With DFT-LDA, we obtain for LiTiTe$_{2}$(11$\bar{2}$0) in P$\bar{3}$m1 (9.7 Å thick film) (remark: doubtful: it includes the strain energy of another functional's geometry) a surface energy γ of 0.6 J/m². Calculations on PtPd$_{2}$Ag$_{6}$(100) in C2/m (16.9 Å thick film) with DFT (PBEsol) yield a surface energy γ of 1.5 J/m². Calculations on CuTiGe(001) in I4/mmm (13.0 Å thick film) with HSE12 (remark: doubtful: it includes the strain energy of another functional's geometry) yield a surface energy γ of 1.6 J/m². With DFT (PBEsol), we obtain for Ba$_{2}$MgAu$_{6}$Si(10$\bar{1}$0) in R$\bar{3}$m (7.8 Å thick film) a surface energy γ of 0.7 J/m². With PET-OMat-S (machine-learned potential), we obtain for CaPd$_{2}$NiGa$_{4}$(10$\bar{1}$0) in R$\bar{3}$m (4.8 Å thick film) a surface energy γ of 0.9 J/m². Calculations on Nb$_{2}$W$_{6}$Mo$_{3}$(110) in C2/m (8.8 Å thick film) with r2SCAN meta-GGA yield a surface energy γ of 3.4 J/m². With rev-vdW-DF2, we obtain for Sc$_{2}$Co$_{2}$Zn(100) in Immm (9.8 Å thick film) (remark: doubtful: it includes the strain energy of another functional's geometry) a surface energy γ of 1.8 J/m². Calculations on SrLa$_{4}$Se$_{5}$(001) in I4/mmm (15.1 Å thick film) with HSE06 hybrid DFT (remark: doubtful: it includes the strain energy of another functional's geometry) yield a surface energy γ of 0.5 J/m². Calculations on the (100) surface of Cs2MnF2Cl4 in I4/mmm (13.8 Å film) with r2SCAN meta-GGA yield a surface energy γ of 0.1 J/m². With BEEF-vdW, we obtain for ZrNi$_{2}$Si(10$\bar{1}$0) in P6$_{3}$/mmc (6.8 Å thick film) (remark: doubtful: it includes the strain energy of another functional's geometry) a surface energy γ of 2.5 J/m². Calculations on Zn$_{2}$SeTe(010) in Cm (4.1 Å thick film) with HSE06 hybrid DFT yield a surface energy γ of 0.2 J/m². Calculations on calcium metavanadate(001) in C2/c (11.1 Å thick film) with r2SCAN meta-GGA yield a surface energy γ of 0.6 J/m². With r2SCAN meta-GGA, we obtain for the (100) surface of AgCuZn2 in I-4m2 (9.3 Å film) a surface energy γ of 1.3 J/m². Calculations on In$_{2}$PAs(11$\bar{2}$0) in P$\bar{6}$m2 (7.7 Å thick film) with PBEsol+D3(BJ) (remark: doubtful: it includes the strain energy of another functional's geometry) yield a surface energy γ of 0.9 J/m². With r2SCAN meta-GGA, we obtain for CaY$_{2}$Se$_{4}$(110) in Imma (14.5 Å thick film) a surface energy γ of 0.4 J/m². Calculations on V$_{4}$NiGa(100) in Cmmm (7.8 Å thick film) with SevenNet-0 (machine-learned potential) yield a surface energy γ of 2.2 J/m². With SG4, we obtain for the (10-10) surface of In3Ga4Ge2 in P-62m (12.5 Å film) (remark: doubtful: it includes the strain energy of another functional's geometry) a surface energy γ of 0.6 J/m². Calculations on the (11-20) surface of SrNiF6 in R-3m (7.1 Å film) with r²SCAN-L (remark: doubtful: it includes the strain energy of another functional's geometry) yield a surface energy γ of 0.3 J/m². With MACE-MPA-0 (machine-learned potential), we obtain for TiRhCu$_{2}$(100) in I4/mmm (7.1 Å thick film) a surface energy γ of 1.9 J/m². With r²SCAN+rVV10, we obtain for Pb$_{3}$CdSSe$_{3}$(010) in Cm (8.4 Å thick film) (remark: doubtful: it includes the strain energy of another functional's geometry) a surface energy γ of 0.4 J/m². With DFT (PBEsol), we obtain for WPd$_{4}$Au(110) in Pmmm (9.1 Å thick film) a surface energy γ of 1.8 J/m². With MEAM (force field), we obtain for the (110) surface of VCo8 in I4/mmm (5.2 Å film) a surface energy γ of 2.3 J/m². With HSE06 hybrid DFT, we obtain for CuO$_{2}$Br(11$\bar{2}$0) in R$\bar{3}$m (4.7 Å thick film) (remark: doubtful: it includes the strain energy of another functional's geometry) a surface energy γ of 0.3 J/m². Calculations on MgPd$_{5}$Ag$_{4}$(110) in P4/mmm (8.9 Å thick film) with EAM (force field) yield a surface energy γ of 0.9 J/m². With EAM (force field), we obtain for Pt$_{2}$Ag$_{3}$(10$\bar{1}$1) in R$\bar{3}$m (4.8 Å thick film) a surface energy γ of 1.6 J/m². With r²SCAN+SOC, we obtain for the (110) surface of ScZr3Cu4 in P4/mmm (4.5 Å film) (remark: doubtful: it includes the strain energy of another functional's geometry) a surface energy γ of 1.6 J/m². Calculations on Ti$_{2}$Ru$_{3}$Ga(10$\bar{1}$0) in P$\bar{3}$m1 (7.4 Å thick film) with HSE06 hybrid DFT (remark: doubtful: it includes the strain energy of another functional's geometry) yield a surface energy γ of 2.9 J/m². With HSEsol, we obtain for ScTiP(001) in P4/nmm (14.1 Å thick film) (remark: doubtful: it includes the strain energy of another functional's geometry) a surface energy γ of 1.3 J/m². With HSE06 hybrid DFT, we obtain for RbAu$_{2}$AsS$_{4}$(010) in I222 (11.8 Å thick film) a surface energy γ of 0.1 J/m². With HISS, we obtain for the (100) surface of RbK2NbO4 in I-42m (5.9 Å film) (remark: doubtful: it includes the strain energy of another functional's geometry) a surface energy γ of 0.3 J/m². With DFT (PBEsol), we obtain for titanium orthosilicate(001) in P$\bar{4}$2$_{1}$m (11.4 Å thick film) a surface energy γ of 2.2 J/m². Calculations on the (10-10) surface of Cu2FeAlO4 in P-3m1 (12.2 Å film) with r2SCAN meta-GGA yield a surface energy γ of 0.9 J/m².